Computed values

When orthorhombic In5Pd3La2 in Cmc21 is calculated with DFT-r2SCAN, the mean net atomic charge of La from Bader analysis is 1.45 e, the mean net atomic charge of Pd from Bader analysis is -1.06 e and the mean net atomic charge of In from Bader analysis is 0.06 e.
We ran r2SCAN+rVV10 on triclinic OsBrCl4 in P-1 and found that its mean net atomic charge of Os from Bader analysis is 1.57 e, its mean net atomic charge of Br from Bader analysis is -0.13 e and its mean net atomic charge of Cl from Bader analysis is -0.36 e.
We ran r2SCAN+rVV10 on trigonal PaTlKCl6 in P-31c and found that its mean net atomic charge of K from Bader analysis is 0.87 e, its mean net atomic charge of Tl from Bader analysis is 0.80 e, its mean net atomic charge of Pa from Bader analysis is 2.49 e and its mean net atomic charge of Cl from Bader analysis is -0.69 e.
We ran DFT-r2SCAN on orthorhombic In2Zn2Ti3 in Cmmm and found that its mean net atomic charge of Ti from Bader analysis is 1.00 e, its mean net atomic charge of Zn from Bader analysis is -0.65 e and its mean net atomic charge of In from Bader analysis is -0.86 e.
We ran DFT-r2SCAN on monoclinic PtNb4Ta in P21/m and found that its mean net atomic charge of Ta from Bader analysis is 0.13 e, its mean net atomic charge of Nb from Bader analysis is 0.33 e and its mean net atomic charge of Pt from Bader analysis is -1.46 e.
When monoclinic Pb8O13As2 in C2/m is calculated with DFT-r2SCAN, the mean net atomic charge of Pb from Bader analysis is 1.33 e, the mean net atomic charge of As from Bader analysis is 2.78 e and the mean net atomic charge of O from Bader analysis is -1.25 e.
We ran r2SCAN+rVV10 on triclinic C13H15FO2 in P-1 and found that its mean net atomic charge of C from Bader analysis is 0.18 e, its mean net atomic charge of H from Bader analysis is 0.04 e, its mean net atomic charge of O from Bader analysis is -1.12 e and its mean net atomic charge of F from Bader analysis is -0.70 e.
We ran DFT-r2SCAN on Cu3Sn in I4/mmm and found that its mean net atomic charge of Cu from Bader analysis is -0.07 e and its mean net atomic charge of Sn from Bader analysis is 0.21 e.
When tetragonal Au8Pd4Sr in I4/mmm is calculated with DFT-r2SCAN, the mean net atomic charge of Sr from Bader analysis is 1.50 e, the mean net atomic charge of Pd from Bader analysis is -0.03 e and the mean net atomic charge of Au from Bader analysis is -0.17 e.
We ran r2SCAN+U on triclinic MnRbO2 in P-1 and found that its mean net atomic charge of Rb from Bader analysis is 0.84 e, its mean net atomic charge of Mn from Bader analysis is 1.71 e and its mean net atomic charge of O from Bader analysis is -1.28 e.
When triclinic GaAg6Mg in P-1 is calculated with DFT-r2SCAN, the mean net atomic charge of Mg from Bader analysis is 1.56 e, the mean net atomic charge of Ag from Bader analysis is -0.31 e and the mean net atomic charge of Ga from Bader analysis is 0.29 e.
We ran DFT-r2SCAN on CaZnGa6 in P4/mmm and found that its mean net atomic charge of Ca from Bader analysis is 1.41 e, its mean net atomic charge of Zn from Bader analysis is -0.17 e and its mean net atomic charge of Ga from Bader analysis is -0.21 e.
When cubic AlIrHfMg in F-43m is calculated with DFT-r2SCAN, the mean net atomic charge of Mg from Bader analysis is 1.55 e, the mean net atomic charge of Hf from Bader analysis is 1.33 e, the mean net atomic charge of Ir from Bader analysis is -4.03 e and the mean net atomic charge of Al from Bader analysis is 1.14 e.
We ran DFT-r2SCAN on tetragonal Pd5ZrSi in P4/mmm and found that its mean net atomic charge of Zr from Bader analysis is 1.83 e, its mean net atomic charge of Pd from Bader analysis is -0.54 e and its mean net atomic charge of Si from Bader analysis is 0.85 e.
We ran r2SCAN+rVV10 on tetragonal AlGa2Sb3 in I-4m2 and found that its mean net atomic charge of Ga from Bader analysis is 0.38 e, its mean net atomic charge of Al from Bader analysis is 1.81 e and its mean net atomic charge of Sb from Bader analysis is -0.86 e.
We ran DFT-r2SCAN on YAl3Ge3 in R-3 and found that its mean net atomic charge of Y from Bader analysis is 1.74 e, its mean net atomic charge of Al from Bader analysis is 1.76 e and its mean net atomic charge of Ge from Bader analysis is -2.34 e.
When orthorhombic Zn5CuZr6 in Immm is calculated with DFT-r2SCAN, the mean net atomic charge of Zr from Bader analysis is 1.12 e, the mean net atomic charge of Cu from Bader analysis is -1.18 e and the mean net atomic charge of Zn from Bader analysis is -1.11 e.
We ran DFT-r2SCAN on orthorhombic AgRh2Mg8 in Cmmm and found that its mean net atomic charge of Mg from Bader analysis is 1.42 e, its mean net atomic charge of Rh from Bader analysis is -3.94 e and its mean net atomic charge of Ag from Bader analysis is -3.52 e.
When W10Si3B3 in Fmm2 is calculated with DFT-r2SCAN, the mean net atomic charge of W from Bader analysis is 0.48 e, the mean net atomic charge of Si from Bader analysis is -0.61 e and the mean net atomic charge of B from Bader analysis is -1.01 e.
When monoclinic SnIrLa4 in C2/c is calculated with DFT-r2SCAN, the mean net atomic charge of La from Bader analysis is 1.02 e, the mean net atomic charge of Ir from Bader analysis is -2.34 e and the mean net atomic charge of Sn from Bader analysis is -1.76 e.
When orthorhombic Zn2MgS3 in Cmc21 is calculated with DFT-r2SCAN, the mean net atomic charge of Mg from Bader analysis is 1.68 e, the mean net atomic charge of Zn from Bader analysis is 0.97 e and the mean net atomic charge of S from Bader analysis is -1.21 e.
We ran r2SCAN+U on monoclinic NpInCl5 in C2/c and found that its mean net atomic charge of In from Bader analysis is 0.87 e, its mean net atomic charge of Np from Bader analysis is 2.35 e and its mean net atomic charge of Cl from Bader analysis is -0.64 e.
We ran DFT-r2SCAN on tetragonal Ni9Hf2Te in P4/mmm and found that its mean net atomic charge of Hf from Bader analysis is 1.60 e, its mean net atomic charge of Ni from Bader analysis is -0.35 e and its mean net atomic charge of Te from Bader analysis is -0.07 e.
When orthorhombic ordered VW2.5Mo0.5 in Pbam is calculated with DFT-r2SCAN, the mean net atomic charge of V from Bader analysis is 0.83 e, the mean net atomic charge of W from Bader analysis is -0.30 e and the mean net atomic charge of Mo from Bader analysis is -0.16 e.